Calculated properties

At the r2SCAN meta-GGA level, monoclinic Hf0.75Zr0.25O2, space group P21/c, doped with barium (6.25% of cation sites) and containing 3.12% compensating oxygen vacancies (fully relaxed Hf23Zr7Ba2O62 supercell, one special quasi-random structure) shows a mean static permittivity (at fixed strain) of 18.9, a lowest principal static permittivity (at fixed strain) of 15.8, a middle principal static permittivity (at fixed strain) of 20.3 and a highest principal static permittivity (at fixed strain) of 20.4.
According to optB88-vdW//rev-vdW-DF2, the reaction Ni2Al3(s) + Ni(EtCp)2(g) → 3 NiAl(s) + 19/2 C(s) + 9/2 CH4(g) (remark: this method missed its lab check, putting depositions too far uphill) has an electronic reaction energy of -6.61 eV, a reaction free energy with each gas at 1 bar (200 °C) of -8.73 eV, a reaction free energy with each gas at 1 bar (300 °C) of -9.11 eV and a reaction free energy with each gas at 1 bar (400 °C) of -9.48 eV.
According to PBEsol ΔSCF on r2SCAN+rVV10 geometries, a C atom (bonded to 3 H and Ga; C-Ga 1.96 Å) of intact adsorbed GaMe3 on pristine GaAs(110) (surface concentration Γ = 0.74 nm⁻²) (remark: not checked against measurements; at best metastable, as a reacted form is lower) has a core-level C 1s binding-energy shift (relative to C bonded to 3 H and Ga in gaseous GaMe3) of -1.44 eV.
According to rev-vdW-DF2//r2SCAN+rVV10, the removal of one surface atom as H2O(g) on rearranged form of fluorinated hexagonal La2O3(0001), with F, after adsorbing 6.7 HF per nm² (1.20 nm² cell) (remark: not checked against measurements; a rebuilt layer, which a real surface needn't reach; an upper bound) has a removal energy (at the easiest site found, with any ligands taken from the surface) of 0.86 eV.
At the harmonic transition-state theory on optB88-vdW//rev-vdW-DF2 level, the reaction MoO2(acac)2* → MoO2(CH3C(O)CHC(CH2)O)(acac)* + H* on Mo(321) precovered with 5.4 Al per nm² (1.67 nm² cell, acac: acetylacetonate) (remark: the same calculation in rev-vdW-DF2 missed its lab check on clean surfaces' barriers; may be too fast, as any rise to the separated fragments isn't counted) shows a log10 of the forward rate constant in s⁻¹ (200 °C) of 11.9, a log10 of the forward rate constant in s⁻¹ (300 °C) of 12.1, a log10 of the forward rate constant in s⁻¹ (400 °C) of 12.3 and a log10 of the reaction probability per collision from the gas (300 °C) of 0.0.
According to transition-state theory on r2SCAN+rVV10, the reaction Si-N-H* + BCl3 → Si-N-BCl2* + HCl (next cycle's ligand exchange; following N-H* + SiCl4 → N-SiCl3* + HCl and then N-SiCl3* + NH3 → N-SiCl2(NH2)* + HCl and then N-SiCl2(NH2)* + NH3 → N-SiCl(NH2)2* + HCl and then N-SiCl(NH2)2* + NH3 → N-Si(NH2)3* + HCl; the grafted Si is bonded to one NH of the surface) on (0001) surface of β-Si3N4 covered with NH2 (6.0 nm⁻²) and NH (6.0 nm⁻²) (computational cell spanning 1.50 nm^2) (remark: this method missed its lab check on barriers; the products lie above the transition state) has a log10 of the rate constant of crossing the barrier in s⁻¹ (from the adsorbed state, 100 °C) of 0.5, a log10 of the rate constant of crossing the barrier in s⁻¹ (from the adsorbed state, 200 °C) of 3.2, a log10 of the rate constant of crossing the barrier in s⁻¹ (from the adsorbed state, 300 °C) of 5.0 and a log10 of the rate constant of crossing the barrier in s⁻¹ (from the adsorbed state, 400 °C) of 6.2.
At the HSE06 on r2SCAN geometries level, an O atom (bonded to 1 In, 1 Ga and 2 Zn; 2.85 Å from the defect) at an O vacancy holding two H (charge 0; as two H on metals; the missing O was bonded to 2 In and 2 Zn; nearest metals In at 2.2 Å, In at 2.2 Å, Zn at 2.4 Å, Zn at 3.1 Å and Zn at 3.1 Å) in amorphous InGaZnO_x (In/Ga/Zn molar ratio 2/1/3) (remark: such values missed their lab check; a learned potential made the glass) shows a quadrupole coupling C_Q of ¹⁷O of -2.38 MHz.
According to r2SCAN on HSE06 geometries, F on O's site next to Hf on Al's site in alpha-Al2O3 (R-3c) (charge -1, spin 1/2, about C1 symmetry, nucleus: O with 4 Al at 1.87 to 2.01 Å, 3.32 Å from the atom with the most spin) has a quadrupole coupling eQVzz/h of ¹⁷O of 2.39 MHz and a net spin on the atom (in its Voronoi cell) of 0.065 electrons.
At the rev-vdW-DF2 level, splitting of chemisorbed AlClI into adsorbed AlI and a chlorine adatom on Al-terminated Ni2Al3(10-11) (remark: this method missed its lab check) shows an activation barrier from the adsorbed reactant of 0.27 eV.
According to DD-PBE0 on HSE06 geometries, a pair made of magnesium at the aluminum position and titanium at the aluminum position in 2H-aluminum nitride (charge -1, spin 1/2, about Cs symmetry, nucleus: Al with 4 N at 1.85 to 1.90 Å, 3.18 Å from the atom with the most spin, mean of 2 alike) has a quadrupole coupling eQVzz/h of ²⁷Al of 2.26 MHz and a net spin on the atom (in its Voronoi cell) of 0.005 electrons.
According to r2SCAN on r2SCAN+rVV10 geometries, a C atom (in C3H10NSi; bonded to 3 H and Si; one of 3 alike) of the adsorbed product of the step SiMe3(NHSiMe3) → SiMe3* + NHSiMe3* on pristine TiN(100) (surface concentration Γ = 0.86 nm⁻²) (remark: the program warned about the relaxation's electronic state; the product may have lower forms) has a Bader charge of C (ground state) of -0.63 e and a range of the initial-state C 1s shifts over the like atoms (highest less lowest) of 0.25 eV.
According to r2SCAN+rVV10 with HSE06 band edges, H on Sb's site in Al4Sb3As (P-43m) (an ordered alloy) (remark: such peaks were too low in GaN) has an emission peak if radiative (electron capture at charge +2) of 0.48 eV.
At the RPBE ΔSCF on r2SCAN+rVV10 geometries level, a C atom (bonded to N and 5 Ta of the surface) of reacted CF2 (split into C (on N and Ta) and 2 × F (on Ta)) on clean, distorted cubic TaN(100) surface (surface concentration Γ = 0.65 nm⁻²) (remark: not checked against measurements; the thin slab distorts; the surface is metastable, as it has a lower form; the slab is probably too thin, so it may be 0.4 eV off; other products may be lower) shows a core-level C 1s binding-energy shift (relative to C bonded to 2 F in gaseous CF2, after adding the adsorbate-free surface's work function) of -10.52 eV.
At the HSE06 on r2SCAN geometries level, a Ga atom (with a share of the trapped electrons; neighbours O at 1.85 and 1.86 Å; nearest metal In at 2.76 Å; 2.73 Å from the defect) at an O vacancy (charge 0; the missing O was bonded to 1 In and 2 Zn; nearest metals Zn at 1.9 Å, Zn at 2.0 Å, Ga at 2.7 Å, In at 2.7 Å and Zn at 3.5 Å) in amorphous InGaZnO_x (In/Ga/Zn molar ratio 1/1/2) (remark: such values missed their lab check; a learned potential made the glass) shows a quadrupole coupling C_Q of ⁷¹Ga of 55.4 MHz and a field-gradient asymmetry η of 0.42.
According to ωB97X-V, the transition state for conversion of WH(O)F3 and H2 into WH2(O)F2 and HF by homogeneous vapor-phase protonolysis (reaction path with 2S+1 = 1) has a magnitude of the imaginary frequency of 1005 cm-1, a W-H distance (additional bond between the two reactants) of 1.99 Å, a W-H Mayer bond order (additional bond between the two reactants) of 0.21 and a total Hirshfeld charge on the first reactant's atoms of -0.09 e.
According to binary-encounter-Bethe (BEB) theory on G0W0 levels//ωB97X-D3(BJ), gaseous MgClI (name: chloroiodomagnesium) (remark: not checked against measurements) has an electron-impact ionization rate coefficient (Maxwellian electrons, kT = 2 eV) of 4.9e-16 m³/s, an electron-impact ionization rate coefficient (Maxwellian electrons, kT = 3 eV) of 3.8e-15 m³/s, an electron-impact ionization rate coefficient (Maxwellian electrons, kT = 5 eV) of 2.3e-14 m³/s and an electron-impact ionization rate coefficient (Maxwellian electrons, kT = 10 eV) of 1e-13 m³/s.
At the r2SCAN+rVV10 level, polar orthorhombic (Pca21) HfO2 with Sc on 3.12% of the cation sites and H on 1.56% of the anion sites (stress-free, one quasi-random Hf31ScO63H cell, uniform polarization reversal with oxygen crossing the cation planes, through Pbcm) (remark: this method missed its lab check; real films switch at far lower fields) shows an intrinsic coercive field from the path's steepest slope (forward) of 17.1 MV/cm and an intrinsic coercive field from the path's steepest slope (backward) of 17.1 MV/cm.
According to r2SCAN meta-GGA, ruthenium monosilicide (RuSi) (Pm-3m, cubic) (relaxed shear on the (110) plane in the [001] direction at a fixed hydrostatic pressure of −2 GPa, stress and strain measured from equilibrium at that pressure) (remark: past the first instability in r2SCAN) has a strain enthalpy (at 35% shear strain) of 308.7 meV/atom.
At the HSE06 on r2SCAN geometries level, a Ga atom (bonded to 4 O at 1.86 to 1.92 Å) in gallium zinc oxide (amorphous, 1 Ga per 1 Zn) (quenched, defect-free, sample ID 6) (remark: such values missed their lab check; a learned potential made the glass) shows a quadrupole coupling C_Q of ⁷¹Ga of -16.3 MHz.
According to r2SCAN+rVV10, the reaction Si-N + HBr → Si-Br + H-N of one molecule with one Si-N bond in a-Hf2Si2O5N2 (cleavage of one 1.69 Å bond selected for a low-lying TS, attacked Si coordinated to 3 O and 1 N, departing N to 1 Si and 3 Hf at 95°, 97° and 138° relative to the cleaved bond) (remark: a learned potential made the glass; the molecule splits at another bond first; the attacked bond doesn't fully break) has a zero-point correction to the reaction energy (from the free gas and the empty glass) of 0.13 eV.
At the PBE0-D3(BJ)//ωB97X-D3(BJ) level, the reactant complex of the gas-phase protolysis CoCl2 + (CH3)3CNH2 → Co((CH3)3CNH)Cl + HCl (S = 3/2) (remark: not checked against measurements) shows an enthalpy at 298 K relative to the separated reactants of -137.4 kJ/mol.
At the r2SCAN+rVV10 level, one C atom interacting with a free-standing 1H-MoS2 monolayer containing one V_S on its top face (where it lands from below) (remark: bonds of the sheet break open) shows a net spin moment of 0.00 μB.
According to HSE06 hybrid DFT, monoclinic (P21/c) Hf0.5Zr0.5O2 with Sc on 6.25% of cation sites and H on 3.12% of anion sites (fully relaxed Hf15Zr15Sc2O62H2 supercell, one special quasi-random structure) has a mean static permittivity (at fixed strain) of 17.6, a lowest principal static permittivity (at fixed strain) of 15.1, a middle principal static permittivity (at fixed strain) of 18.3 and a highest principal static permittivity (at fixed strain) of 19.5.
According to r2SCAN on HSE06 geometries, technetium at the hafnium position in monoclinic hafnium oxide (P2_1/c, monoclinic) (charge -2, spin 1/2, about C1 symmetry, nucleus: O with 3 Hf at 2.10 to 2.19 Å and 1 Tc at 2.33 Å, 2.33 Å from the atom with the most spin) (remark: in a test radical the isotropic part was over 25% off the all-electron value) has an isotropic ¹⁷O hyperfine coupling a of -10.1 MHz and an axial ¹⁷O hyperfine coupling b (A∥ = a + 2b) of -2.04 MHz.
According to r2SCAN+rVV10, the reaction Ta-O + CH3OH → Ta-OCH3 + H-O of one molecule with one Ta-O bond in a-Ta2O5 (attack at the Ta of one TaO6 unit, 1.84 Å bond taken as typical, leaving O shared by 2 Ta with a bridging angle of 145°) (remark: a learned potential made the glass; other bonds change too; rough, as the saddle's unstable mode wasn't resolved; the attacked bond doesn't fully break; includes a lasting rearrangement of the glass; a higher saddle may lie on the way; the search may have missed a lower form) has a zero-point correction to the transition-state energy (relative to the free gas and the empty glass) of 0.09 eV.
At the PBEsol on rescaled r2SCAN geometries level, a free-standing wire, 0.98 nm across and running along [001], of AlCu3 (Pmmn, orthorhombic) (with a the shorter of a and b, 28 atoms per period, composition Al7Cu21, 300 K, current flowing along the wire) (remark: not checked against measurements) shows a ballistic conductance of 5.21 G₀, a ballistic conductance per cross-sectional area of 0.538 ×10¹⁵ S/m², a ratio to the bulk's ballistic conductance per area of 0.562 and a ratio to the bulk's conductivity (at the same constant relaxation time) of 0.384.
According to PBEsol on r2SCAN geometries, La substituting for W in amorphous Ni55W45 (avg. over sites) (remark: not checked against measurements; a learned potential made the glass; only 1 site gave a value) has a substitution energy (against bulk La and bulk W) of 1.29 eV.
At the HSE06 hybrid DFT level, a pair made of gallium at the magnesium position and a hydrogen interstitial in rock-salt magnesium oxide (ground-state structure at each charge state q) (remark: the pair may not be bound; not checked against measurements) shows a transition level above the valence band top at a hydrostatic volume change of -1.5% (+2/0) of 4.166 eV, a transition level above the valence band top at a hydrostatic volume change of +1.5% (+2/0) of 4.069 eV, a transition level above the valence band top at -2% biaxial strain in the (001) plane in the most favourable orientation (+2/0) of 4.113 eV, a transition level above the valence band top at -1% strain under uniaxial stress along [110] in the most favourable orientation (+2/0) of 4.103 eV and a transition level above the valence band top at +1% strain under uniaxial stress along [110] in the most favourable orientation (+2/0) of 4.049 eV.
At the HSE06 hybrid DFT level, technetium at the gallium position in IGZO (InGaZnO4) (P2/m, monoclinic) (Ga and Zn ordered in rows, charge +1, spin 3/2, about Cs symmetry, nucleus: O with 1 Tc at 1.89 Å and 2 Zn at 2.02 Å, 1.89 Å from the atom with the most spin) shows a net p spin on the atom (in its PAW sphere) of 0.077 electrons.
At the HSE06 on r2SCAN+rVV10 geometries level, orthorhombic Hf0.5Zr0.5O2 (space group Pbca, antipolar) (lattice-matched to the polar phase's (101) plane under -2% biaxial strain, own minimum-energy orientation, cation disorder from a single Hf16Zr16O64 SQS) (remark: not checked against measurements) shows a theoretical band gap of 5.69 eV.
At the DD-r2SCAN level, a pair made of nitrogen on a lattice site and an oxygen interstitial in diamond-cubic germanium (net magnetization 0 μB (q = +1), 1 μB (q = 0)) shows a mass-weighted displacement ΔQ between the charge states (+1/0) of 5.86 amu^½ Å and a largest displacement of an atom between the charge states (+1/0) of 0.55 Å.
At the r2SCAN meta-GGA level, an ordered alloy with Ru on 1 of 16 W sites in W (Im-3m) (neutral W15Ru cell of symmetry Pm-3m) (remark: good to about 1 Å³) shows a volume change per Ru atom (from the pure host) of -2.1 Å³.